compound & space group & method & result \\
\hline
Ti2PtCu & P21/m & r²SCAN & mean atoms-in-molecules (AIM) charge on Ti 1.30 e; mean atoms-in-molecules (AIM) charge on Pt -1.98 e; mean atoms-in-molecules (AIM) charge on Cu -0.62 e \\
trigonal Nb$_{2}$SeS$_{3}$ & P3m1 & r2SCAN+rVV10 & shear modulus G 30.1 GPa; Young's modulus (Y) 75.3 GPa; Poisson's ratio 0.25; ρ 4.94 g cm⁻³; hydrostatic bulk modulus 37.3 GPa; universal anisotropic index 4.1 \\
cubic ZrCoCuIn & F$\bar{4}$3m & r²SCAN & slope of ln(magnetic moment) vs. ln(volume) 0.97; hydrostatic bulk modulus 129 GPa \\
ReBrCl6 & C2/c & r2SCAN+rVV10 & electric field gradient V$_{zz}$ at Re 3.40 ×10²¹ V/m²; (V$_{xx}$ − V$_{yy}$)/V$_{zz}$ at the Re site 0.69; Re NQCC (absolute value) 159 MHz; highest zero-field quadrupole resonance frequency of the Re nuclei 44.3 MHz; electric field gradient V$_{zz}$ at Br 129 ×10²¹ V/m²; (V$_{xx}$ − V$_{yy}$)/V$_{zz}$ at the Br site 0.01 \\
orthorhombic Rh$_{3}$GeBi$_{2}$ & Cmc2$_{1}$ & r²SCAN & interband imaginary permittivity ε″ at 3 eV 16; interband imaginary permittivity ε″ at 5 eV 9.7 \\
monoclinic Cs$_{3}$RbV$_{2}$O$_{7}$ & C2/m & HSE & computed electronic band gap 5.09 eV \\
TlPbErCl6 & P-31c & r2SCAN+rVV10 & E$_{form}$ -1.93 eV/atom \\
orthorhombic Hf$_{5}$NbRu$_{6}$ & Immm & r²SCAN & ε′(633 nm) 9.6; absorptive part ε$_{2}$ of the complex permittivity for 633 nm light 25 \\
cubic HfAuGa & F$\bar{4}$3m & r²SCAN & computed minimum vertical band gap in the presence of SOC 1.20 eV \\
In3AsS3 & Cm & r2SCAN+SOC & E$_{g}$ (r2SCAN+SOC) 0.78 eV \\
triclinic MgFe$_{3}$Cr$_{2}$V(PO$_{4}$)$_{6}$ & P1 & r2SCAN+U shifted to the HSE06 gap & computed onset energy in excess of the band gap E$_{g}$ 0.07 eV; direct absorption onset at α = 10 μm⁻¹ 1.78 eV; α at 589 nm (direct transitions only) 0.31 per μm; ideal solar cell efficiency for a 0.5 μm thick absorber with direct absorption only 22.7 % \\
hexagonal ThCd$_{2}$ & P6/mmm & r²SCAN & absorption cross section per particle volume (C$_{abs}$/V) for a small sphere immersed in water, 400 to 700 nm 17 μm²/μm³; absorption cross section per particle volume (C$_{abs}$/V) for a small sphere immersed in water, 700 to 1350 nm 3.7 μm²/μm³ \\
orthorhombic Mg$_{6}$GaSn$_{2}$ & Immm & r²SCAN & bare conduction-electron plasma energy E$_{p}$ 3.69 eV; minimum principal-axis bare plasma energy ħω_p,min 3.62 eV; energy of the lowest-lying plasmon 1.11 eV; optical transparency window width ΔE above the plasmon 0.00 eV; solar-weighted absorptance of an optically thick sample 52 %; luminous transmittance T$_{lum}$ for a 10 nm thin film 21 % \\
Ta4Ir2N & Fd-3m & r²SCAN & plasma frequency 2.57 eV; √⟨v_F²⟩ 2.18 ×10⁵ m/s; ρ·λ 18.8 ×10⁻¹⁶ Ω m² \\
orthorhombic AmBrCl & Pnma & r2SCAN+rVV10 & μ$_{0M}$ 1.05 T \\
tetragonal LaIr$_{2}$Si$_{2}$N & I4/mmm & r²SCAN & electric field gradient V$_{zz}$ at N -0.57 ×10²¹ V/m²; (V$_{xx}$ − V$_{yy}$)/V$_{zz}$ at the N site 0.00; N NQCC (absolute value) 0.282 MHz; highest zero-field quadrupole resonance frequency of the N nuclei 0.211 MHz \\